Calculated properties

With rigid-ion Morse (force field), we obtain for Sr2ZrTiO6 (I4/m) (remark: doubtful) an energy of mixing from SrTiO3 and SrZrO3 in the I4/mcm structure of 1.964 meV/atom.